compound; space group; system; theory; remark; result; expt.
trigonal VPt3Se6Te2; P3m1; -; SCAN+rVV10; doubtful: the cells may differ in a second way, such as a distortion that only some of them made, so their differences needn't come from the stated change; average DOS within approximately ±0.4 eV of the Fermi level 0.386 states/eV per atom; -
monoclinic AgTe2O5; C2/c; (001) biaxial strain, ε∥ = +1.6%, ε⊥ = 0; r2SCAN+D3(BJ); -; "average DOS within approximately ±0.4 eV of the Fermi level 0.250 states/eV per atom; energy relative to the unstrained structure 2.420 meV atom⁻¹; average in-plane normal stress (+ tensile, − compressive) 1.854 GPa"; -
cubic Ni3In; Pm-3m; non-spin-polarized; TPSS; -; average DOS within approximately ±0.4 eV of the Fermi level 1.261 states/eV per atom; -
trigonal Hf2NiCu3AlGa; P3m1; +2.25% (0001) biaxial strain; vdW-DF-C09; -; average DOS within approximately ±0.4 eV of the Fermi level 0.423 states/eV per atom; -
FeCu2; P21/m; on the lattice of FeIr2; BEEF-vdW; -; "average DOS within approximately ±0.4 eV of the Fermi level 1.036 states/eV per atom; maximum local spin moment 2.813 μB"; -
monoclinic WMo2TaO8; P2/m; applied [100]–[001] shear of +3.38%; HSE06; -; average DOS within approximately ±0.4 eV of the Fermi level 0.250 states/eV per atom; -
TaW3Se8; P-6m2; +2% uniaxial strain along [11-20], other dimensions held; r2SCAN+D3(BJ); -; "average DOS within approximately ±0.4 eV of the Fermi level 0.198 states/eV per atom; energy relative to the unstrained structure 4.649 meV atom⁻¹; uniaxial normal stress (compression negative) 3.602 GPa"; -
rhombohedral SnPbSi4CGe5; R3; -; optB86b-vdW; -; average DOS within approximately ±0.4 eV of the Fermi level 0.220 states/eV per atom; -
cubic HfPdAgAl; F-43m; -; GGA-PBEsol; -; average DOS within approximately ±0.4 eV of the Fermi level 0.416 states/eV per atom; -
orthorhombic RhSn2; Pnma; -; LDA; -; average DOS within approximately ±0.4 eV of the Fermi level 0.489 states/eV per atom; -
monoclinic Y6As2SbBi3; C2/m; at a pressure of 3 GPa; GGA-PBEsol; -; average DOS within approximately ±0.4 eV of the Fermi level 0.188 states/eV per atom; -
tetragonal Cu9Zn2Ge; P4/mmm; -; HSE06; -; average DOS within approximately ±0.4 eV of the Fermi level 0.204 states/eV per atom; -
trigonal Cr4ZrSe8; P-3m1; +0.75% (0001) biaxial strain; OFR2; -; "average DOS within approximately ±0.4 eV of the Fermi level 0.351 states/eV per atom; spin polarization ratio near the Fermi energy 58.68 %; maximum local spin moment 2.897 μB"; -
orthorhombic Pd2InSn; Pmmm; -; r2SCAN-L; -; average DOS within approximately ±0.4 eV of the Fermi level 0.405 states/eV per atom; -
orthorhombic Mn3Co2PtNi2; Fmm2; (001) biaxial strain, ε∥ = +2.4%, ε⊥ = 0; GGA-PBEsol; doubtful; "average DOS within approximately ±0.4 eV of the Fermi level 1.184 states/eV per atom; maximum local spin moment 3.014 μB; energy relative to the unstrained structure 18.09 meV atom⁻¹; average in-plane normal stress (+ tensile, − compressive) 9.799 GPa"; -
monoclinic ZrTi3Co2Ni2Ge4; Pm; at a pressure of 6 GPa; r2SCAN+rVV10; -; average DOS within approximately ±0.4 eV of the Fermi level 0.664 states/eV per atom; -
trigonal Ga2Al4N3As3; P3m1; -; HSE06; -; average DOS within approximately ±0.4 eV of the Fermi level 0.042 states/eV per atom; -
La9Co2NiBi3; P-3m1; -2.4% uniaxial strain along [1-100]; r²SCAN; doubtful: the cells may differ in a second way, such as a distortion that only some of them made, so their differences needn't come from the stated change; average DOS within approximately ±0.4 eV of the Fermi level 0.922 states/eV per atom; -
Ni4AgPdSn8; C2/m; -; vdW-DF-cx; -; average DOS within approximately ±0.4 eV of the Fermi level 0.374 states/eV per atom; -
trigonal Ge5Si10C; P3m1; -1% (0001) biaxial strain; GGA-PBEsol; -; "average DOS within approximately ±0.4 eV of the Fermi level 0.090 states/eV per atom; energy relative to the unstrained structure 2.738 meV atom⁻¹; average in-plane normal stress (+ tensile, − compressive) -2.154 GPa"; -
trigonal NbPt3S3Se5; P3m1; +2.25% uniaxial strain parallel to [0001]; LDA; -; average DOS within approximately ±0.4 eV of the Fermi level 0.309 states/eV per atom; -
Ce2Zn17; R-3m; -; PBEsol+SOC; -; "average DOS within approximately ±0.4 eV of the Fermi level 0.986 states/eV per atom; maximum local spin moment 0.523 μB; maximum magnitude of the site-projected orbital moment 0.540 μB"; -
hexagonal Mn2Ge; P63/mmc; non-spin-polarized; BEEF-vdW; -; "average DOS within approximately ±0.4 eV of the Fermi level 1.999 states/eV per atom; E − EFM (FM-initialized reference) 365.4 meV per Mn atom"; -
TiCr2AlC2; P63/mmc; at 20 GPa; LDA; -; "average DOS within approximately ±0.4 eV of the Fermi level 0.649 states/eV per atom; maximum local spin moment 0.000 μB"; -
murchisite (Cr5S6); P-31c; -; GGA-PBEsol; not the ground state; "average DOS within approximately ±0.4 eV of the Fermi level 0.720 states/eV per atom; spin polarization ratio near the Fermi energy 5.22 %; maximum local spin moment 2.311 μB"; ordered moment = 2.98 μB (for Cr, 4.2 K, Cr I site)
rhombohedral Fe7Cr6; R-3m; -; r²SCAN; doubtful; "average DOS within approximately ±0.4 eV of the Fermi level 0.992 states/eV per atom; spin polarization ratio near the Fermi energy -0.62 %; maximum local spin moment 2.234 μB"; -
trigonal TaTi7N4; P3m1; -; GGA-PBEsol; -; average DOS within approximately ±0.4 eV of the Fermi level 0.719 states/eV per atom; -
rhombohedral Ba2SrRu3O9; R-3m; at a pressure of 1.5 GPa; GGA-PBEsol; -; average DOS within approximately ±0.4 eV of the Fermi level 0.585 states/eV per atom; -
orthorhombic Sc8In2AlGa; Imm2; -; r2SCAN+SOC; -; average DOS within approximately ±0.4 eV of the Fermi level 1.069 states/eV per atom; -
orthorhombic AgTiSnS4; Imma; +1% uniaxial strain parallel to [001]; r²SCAN; -; "average DOS within approximately ±0.4 eV of the Fermi level 0.305 states/eV per atom; energy relative to the unstrained structure 0.341 meV atom⁻¹; uniaxial normal stress (compression negative) 0.537 GPa"; -
monoclinic Ge2SbTe2Se; Pm; -; MN15-L; -; average DOS within approximately ±0.4 eV of the Fermi level 0.214 states/eV per atom; -
trigonal Nb3Mn5Co3Zn; P3m1; -; optB86b-vdW; -; "average DOS within approximately ±0.4 eV of the Fermi level 1.294 states/eV per atom; spin polarization ratio near the Fermi energy -5.47 %; maximum local spin moment 1.478 μB"; -